r2SCAN-D4//ωB97X-D3(BJ) predicts that the gas-phase dissociative ionization e⁻ + MoCl4(NEt2) → MoCl3(NEt2) + Cl⁺ + 2 e⁻ (remark: not checked against measurements) has a thermochemical threshold energy at 0 K of 15.60 eV.

ωB97M-V//ωB97X-D3(BJ) predicts that the gas-phase dissociative ionization e⁻ + n-C4H10 → CH3CHCH2CH3 + H⁺ + 2 e⁻ (parent molecule: butane) has a thermochemical threshold energy at 0 K of 17.59 eV.

r2SCAN-D4//ωB97X-D3(BJ) gives the gas-phase ion-pair formation e⁻ + Zr(SH)3 → Zr(SH)2⁺ + SH⁻ + e⁻ (remark: not checked against measurements) a thermochemical threshold energy at 0 K of 8.53 eV.

ωB97M-V//ωB97X-D3(BJ) predicts that the gas-phase dissociative ionization e⁻ + AlH(NEtMe2) → AlH⁺ + NEtMe2 + 2 e⁻ (remark: not checked against measurements) has a thermochemical threshold energy at 0 K of 8.89 eV.

B2GP-PLYP-D3(BJ)//ωB97X-D3(BJ) gives dissociative electron capture by SiF<sub>2</sub>(NH<sub>2</sub>) in the gas phase giving SiF<sub>2</sub> + NH<sub>2</sub>⁻ (remark: not checked against measurements) a thermochemical threshold energy at 0 K of 1.93 eV.

ωB97M-V//ωB97X-D3(BJ) gives the gas-phase dissociative ionization e⁻ + SnMe2(SiH3) → SnMe(SiH3) + CH3⁺ + 2 e⁻ (remark: not checked against measurements) a thermochemical threshold energy at 0 K of 11.55 eV.

B2GP-PLYP-D3(BJ)//ωB97X-D3(BJ) predicts that the GeHBr⁺ + H + 2e⁻ channel in electron ionization of gaseous GeH<sub>2</sub>Br (remark: not checked against measurements) has a thermochemical threshold energy at 0 K of 11.00 eV.

CCSD(T)//ωB97X-D3(BJ) gives the gas-phase ion-pair dissociation e⁻ + Si<sub>2</sub>H<sub>3</sub> → SiHSiH⁺ + H⁻ + e⁻ (parent molecule: disilenyl radical) (remark: not checked against measurements) a thermochemical threshold energy at 0 K of 9.55 eV.